DFT results

With G₀W₀@r²SCAN, we obtain for Tl2Ta3NbO11 (C2/c) a calculated minimum direct gap minus fundamental gap from G0W0, excluding exciton binding of 0.05 eV.
Calculations on SmRhSe3 (Pnma) (carriers: electrons, per-atom: 0.1) with r2SCAN meta-GGA yield a r2SCAN superconducting Tc for n-type doping of 0.1 electrons/atom of 2.8 K, a r2SCAN-based critical temperature for superconductivity in anisotropic theory under n-type doping of 0.1 electrons per atom of 3.1 K, an e-ph coupling parameter for 0.1 excess electrons per atom using the r²SCAN functional of 0.58 and an ω_log (r2SCAN, electron doping of 0.1 e/atom) of 13.1 meV.
Calculations on Zr4Nb4Ni (Cmc2_1) with r2SCAN meta-GGA yield a ρ_calc of 7.53 g/cm3, an energy relative to competing phases of 58 meV/atom, a crystal binding energy relative to isolated atoms of 5.95 eV per atom and a N(EF) of 1.14 per eV per atom.
Calculations on Cu3Co3S8 (R-3m) with r2SCAN meta-GGA yield an electrical resistivity at 300 K of 73 μΩ cm.
Calculations on GaGeAsS (P-6m2) (carriers: holes) with a thermal average over PBEsol's bands (fitted to HSE06's, with spin-orbit coupling) yield a m*h,cond (HSE06 bands) of 0.365 m₀.
With r2SCAN meta-GGA, we obtain for Al2BC (R3m) (no spin) an atomic volume of 11 A^3/atom.
With Boltzmann equation in PET-MAD, on a structure that the potential relaxed and DFT didn't, we obtain for RbGaO2 (Pbca) (temperature: 300) a wave-like tunneling fraction of κL at room temperature from the Boltzmann transport equation with a machine learning potential of 51.31 %, a 4ph share of the total scattering rate of heat-carrying phonons at room temperature (phonon BTE with an ML potential) of 19.3 %, a MFP below which phonons contribute 50% of κ_lat at room temperature (ML potential, BTE) of 4.7 nm, a phonon thermal conductivity along a at room temperature from the BTE with MLIP force constants of 1.08 W m⁻¹ K⁻¹, a lattice thermal conductivity κb at room temperature from BTE calculations with an ML potential of 1.07 W m⁻¹ K⁻¹ and a c-axis κ_lat at room temperature from Boltzmann transport with a machine-learned force field of 1.53 W m⁻¹ K⁻¹.
Calculations on LiTi6C5O2 (R-3m) with DFT (PBEsol) yield an electrical resistivity at 300 K of 28 μΩ cm.